Relaxed structures from a DFT study of Y on Hf's site next to Y on Zr's site in HfZrO4 (Pc); polar orthorhombic phase, Hf and Zr in alternate (001) planes

They can include metastable forms, forms that only their symmetry keeps from distorting, and reference structures, such as a clean host or a free molecule. Many lattices were held, and may come from another functional. Learned potentials proposed many of the starting structures, and made any amorphous part.

A supercell with the defect (23 Hf, 96 O, 2 Y and 23 Zr atoms, charge -1, net moment 1 μB), relaxed in HSE06:
144
Lattice="-5.2731 -10.1022 5.0861 -5.25 5.0511 -10.1482 5.2808 -5.0511 -10.1641" pbc="T T T"
Zr -0.139 -1.201 -17.756
O -1.396 -4.877 -16.489
O -1.39 0.193 -16.454
O -0.722 -2.2 -15.954
Hf -2.437 -6.228 -15.227
Hf 0.198 -3.886 -15.24
Hf -2.431 -1.169 -15.213
O -3.827 -5.233 -13.964
O -1.205 -4.841 -13.953
O -3.812 -0.179 -13.955
O -1.183 0.194 -13.961
O 0.673 -2.818 -13.516
O -1.9 -7.228 -13.433
O -4.54 -2.878 -13.406
O -1.931 -2.152 -13.391
O -4.506 -7.886 -13.278
Zr -2.783 -8.92 -12.687
Zr -5.412 -6.228 -12.657
Zr -0.133 -6.23 -12.7
Zr -2.767 -3.868 -12.69
Y 2.529 -3.856 -12.724
Zr -0.115 -1.173 -12.735
Zr -2.771 1.187 -12.671
O -4.046 -10.275 -11.405
O -1.384 -9.913 -11.434
O -4.031 -5.227 -11.398
O 1.193 -5.24 -11.364
O 3.851 -5.009 -11.408
O -1.415 -4.879 -11.392
O -4.023 -0.199 -11.408
O -1.383 0.153 -11.408
O -5.976 -7.231 -10.857
O -0.713 -7.241 -10.855
O -3.284 -2.858 -10.854
O -5.955 -2.206 -10.871
O -0.581 -2.235 -10.888
O -3.319 -7.931 -10.81
O 1.731 -2.709 -10.793
O -3.32 2.154 -10.845
Hf -2.44 -11.266 -10.186
Hf -5.081 -8.921 -10.152
Hf 0.197 -8.921 -10.173
Hf 2.823 -6.259 -10.139
Hf -2.452 -6.246 -10.134
Hf 0.133 -3.982 -10.093
Hf -5.064 -3.872 -10.135
Hf -2.438 -1.157 -10.135
Hf -5.068 1.159 -10.137
O -3.833 -10.263 -8.901
O -1.202 -9.842 -8.915
O 1.419 -5.252 -8.873
O -3.821 -5.228 -8.88
O -6.438 -4.874 -8.89
O -1.214 -4.896 -8.855
O -3.8 -0.201 -8.896
O -6.444 0.155 -8.881
O -1.176 0.165 -8.899
O 3.989 -4.945 -8.812
O -1.874 -12.176 -8.477
O 3.349 -7.294 -8.358
O -7.169 -2.193 -8.361
O -1.905 -2.199 -8.375
O -4.563 -7.912 -8.339
O 0.708 -7.925 -8.345
O -7.192 -7.222 -8.329
O -1.931 -7.199 -8.305
O -4.544 -2.874 -8.343
O 0.694 -2.916 -8.289
O -4.559 2.154 -8.34
Zr -0.194 -11.264 -7.659
Zr -2.79 -8.898 -7.639
Zr 2.479 -8.941 -7.614
Zr -0.14 -6.255 -7.576
Zr -5.416 -6.225 -7.6
Zr -8.054 -3.864 -7.594
Zr -2.782 -3.868 -7.592
Zr 2.486 -3.873 -7.608
Zr -5.41 -1.195 -7.595
Zr -0.142 -1.201 -7.606
Zr -2.773 1.189 -7.614
O -9.217 -5.32 -6.368
O -4.034 -0.175 -6.361
O -4.013 -10.264 -6.34
O 1.208 -10.281 -6.334
O -1.379 -9.815 -6.347
O -4.032 -5.234 -6.328
O 1.238 -5.233 -6.32
O -1.403 -4.862 -6.321
O -6.642 -4.847 -6.329
O -1.412 0.171 -6.35
O -0.953 -12.27 -5.965
O -8.583 -2.795 -5.855
O -3.345 -7.901 -5.785
O 1.916 -7.901 -5.795
O -5.985 -7.249 -5.8
O -0.695 -7.214 -5.756
O -3.351 -2.857 -5.798
O 1.926 -2.847 -5.788
O -5.959 -2.181 -5.779
O -0.721 -2.209 -5.808
O -3.356 2.199 -5.82
Y 0.125 -13.962 -5.063
Hf -2.413 -11.131 -5.066
Hf -5.083 -8.912 -5.068
Hf 0.207 -8.91 -5.079
Hf -7.727 -6.214 -5.075
Hf -2.447 -6.223 -5.065
Hf -5.083 -3.872 -5.062
Hf 0.189 -3.868 -5.068
Hf -2.451 -1.179 -5.067
O -3.905 -0.26 -3.858
O -1.147 0.114 -3.858
O -3.84 -10.27 -3.791
O -1.204 -9.902 -3.818
O -9.071 -5.279 -3.755
O -3.824 -5.229 -3.815
O -6.467 -4.875 -3.821
O -1.189 -4.874 -3.809
O -1.905 -12.304 -3.339
O -4.557 -7.914 -3.28
O -7.182 -7.244 -3.279
O -1.93 -7.224 -3.259
O 0.711 -2.881 -3.266
O -1.934 -2.205 -3.287
O -4.576 -2.901 -3.238
Zr -2.802 -8.897 -2.509
Zr -5.426 -6.23 -2.541
Zr -0.151 -6.234 -2.537
Zr -2.783 -3.872 -2.53
Zr -0.15 -1.19 -2.511
O -4.053 -10.282 -1.253
O -1.423 -9.914 -1.256
O -4.044 -5.248 -1.259
O -1.411 -4.892 -1.257
O -5.989 -7.257 -0.765
O -3.353 -7.906 -0.719
O -3.357 -2.872 -0.722
O -0.722 -2.258 -0.718
Hf -2.462 -11.267 0.021
Hf -5.097 -8.927 0.009
Hf -2.449 -6.233 0.009
O -3.822 -10.26 1.252
O -3.837 -5.23 1.255
O -4.579 -7.917 1.799
